DFT results

[HSE06 on r2SCAN geometries] low-density a-InGaZnO4 (ρ = 4.75 g/cm³), O atom (neighbours Zn at 1.89 Å (which has 3 O), Zn at 1.89 Å (4 O), In at 2.11 Å (4 O); 4.36 Å from the defect) at an O vacancy holding one H (charge 0; as H on metal; the missing O was bonded to 3 In; nearest metals In at 2.2 Å, In at 2.3 Å, In at 2.4 Å, Zn at 3.2 Å and In at 3.7 Å) (remark: a learned potential made the glass; it may ionize in a larger cell; this form is never the stable one in HSE06): net s spin on the atom (in its PAW sphere) = 0.004 electrons, net p spin on the atom (in its PAW sphere) = 0.035 electrons